compound  system  method  magnetization M [Bohr magnetons per atom]
hexagonal gadolinium(III) oxide  (0001)-plane biaxial strain: +2%, cell clamped out of plane  DFT (PBEsol)  2.80